Simulation summary

crystal; symmetry; system; method; result
Ti4V3MoN4; Pmm2; +1.5% biaxial strain in the (010) plane; PBEsol; "longest distance from N to its first shell of neighbours 2.082 Å; strain normal to the (010) plane -0.706 %"
Zn4SnGeSi2N8; #1; -1% biaxial strain in the (001) plane; PBE; "longest distance from N to its first shell of neighbours 2.106 Å; strain normal to the (001) plane 0.734 %"
HfTi5N6; C2/m; +0.8% uniaxial strain along [100]; PBEsol; "longest distance from N to its first shell of neighbours 2.182 Å; mean transverse strain -0.180 %"
ordered Hf0.75Zr0.25N; #65; -; PBE; longest distance from N to its first shell of neighbours 2.311 Å
orthorhombic magnesium germanium nitride; #33; -; LDA; longest distance from N to its first shell of neighbours 2.086 Å
Sc4InN5; Immm; -1.5% biaxial strain in the (001) plane; r2SCAN; "longest distance from N to its first shell of neighbours 2.324 Å; strain normal to the (001) plane 0.813 %"
HfZrTi2N4; #8; +1.5% uniaxial strain along [010]; PBEsol; "longest distance from N to its first shell of neighbours 2.269 Å; mean transverse strain -0.383 %"
disilicon dinitride oxide (Si2N2O); #36; -3% biaxial strain in the (001) plane; LDA; "longest distance from N to its first shell of neighbours 1.711 Å; strain normal to the (001) plane 0.447 %"